SnO2:V (P42/mnm, 4.17% of the Sn sublattice, [V] = 1.1×10²¹ cm⁻³) (periodic charge-neutral doping, pristine r2SCAN lattice constants, SOC not included) was studied in HSE06 on r2SCAN geometries (remark: not checked against measurements), where its change in VBM energy due to doping, with the host atom cores as reference equals 0.056 eV, its fraction of spectral weight preserved at the valence band edge equals 97 %, its projection of the VBM state onto V equals 0.0 %, its minority-spin VBM minus majority-spin VBM equals -0.017 eV, its doping-induced conduction band edge shift (aligned at the host cores) equals 0.129 eV and its Bloch spectral weight of the CB edge equals 97 %. an O vacancy near the interface of SiO2 on relaxed Si0.25Ge0.75(001) (3.1 Å into the amorphous SiO2 from interface 1, at a site bonded to 2 Si) was studied in HSE (remark: one site in one model; one charge is only metastable; not converged with the cell's size; this method missed its lab check; includes rebonding), where its configuration coordinate displacement ΔQ for the +2/0 transition equals 13.4 amu^½ Å. Nb at a substitutional site (Nb(Fe)) in α-Fe was studied in RPBE (remark: this method missed its lab check), where its V_rel equals 8.2 Å³, its strain derivative of the formation energy under tensile biaxial strain in the (110) plane equals -101 meV/% and its strain coefficient of the formation energy for uniaxial stress along [100], tension positive equals -27 meV/%. Zr_ad on free-standing ML 2H-MoTe2 was studied in HSE (remark: the same atoms are lower as another defect; such sites, shapes and spins missed their lab check), where its Zr atom height h relative to the outer atomic plane of the sheet at charge +1 equals 1.76 angstrom, its Bader charge of the Zr atom in charge state +1 equals 1.09 e, its nearest-neighbor Zr–Te distance in charge state 0 equals 2.78 angstrom, its Zr atom height h relative to the outer atomic plane of the sheet at charge 0 equals 1.70 angstrom, its Bader charge of the Zr atom in charge state 0 equals 1.14 e and its nearest-neighbor Zr–Te distance in charge state -1 equals 2.79 angstrom.